Computed values

Crystal; Space group; Functional; Theoretical Eg (direct) [eV]; Theoretical band gap including spin-orbit coupling [eV]
LaInPo2; Amm2; r2SCAN+rVV10; 0.31; 0.16